First-principles data

tetragonal AlCo4Fe2Si [P4/nmm], on the lattice of Fe2Co4AlGa / GGA-PBEsol / density of states within about 0.4 eV of the Fermi level 0.826 states/eV per atom / spin polarisation near the Fermi level -52.94 % / largest spin moment on one atom 2.765 μB